Calculations on the unimolecular decomposition of the free ZrCl<sub>2</sub>Br<sub>2</sub> cation to Cl + ZrClBr<sub>2</sub>⁺ with ωB97M-V//ωB97X-D3(BJ) (remark: not checked against measurements) yield a reaction energy for dissociation at 0 K of 2.18 eV.

Calculations on a vacancy on In's site in bixbyite In2O3 (Ia-3) (C2-symmetric In site, charge -3, no free-carrier scattering, 1e20 defects/cm³, 300 K, relaxation-time approximation) with r2SCAN + T-matrix and Boltzmann transport (remark: this method missed its lab check on dopants that give free carriers; the defect's scattering is probably a little low; the change in the bonds probably reaches beyond the atoms calculated; a lower structure may have been missed; this charge state may not be the stable one) yield a phonon frequency at 50% thermal conductivity accumulation of 1.2 THz and a phonon mean free path at 50% cumulative thermal conductivity of 150 nm.

Calculations on a vacancy of Si next to interstitial Li in diamond cubic Si (Fd-3m) (net spin 3 μB at charge 0 and 2 μB at charge -1) with HISS (remark: the spin is unsure; such barriers missed their lab check, and real ones can be far lower) yield an E<sub>b</sub> (Marcus), electron capture, q = 0 of 0.11 eV and a Marcus barrier height for hole trapping at the defect with charge -1 of 0.58 eV.

With LC-ωPBE-D3(BJ)/SMD//B3LYP-D4, we obtain for the aqueous reaction HOOCCOOH + Ta(O)(OH)2(OTa(O)(OH)2) → Ta(O)(OH)2(OC(O)(C(O)(OH))) + Ta(O)(OH)3 (1 M undissociated species in pure water, implicit solvent only) (remark: checked against only a few measurements) a ΔG of reaction (25 °C) of 17.0 kJ/mol.